formula	symmetry	functional	net spin moment [μ_B/atom]
Cs2NaCeCl6	Fm-3m	r2SCAN+U	0.1
Br1 I2 Np1	C2/m, #12	r2SCAN+rVV10	1.0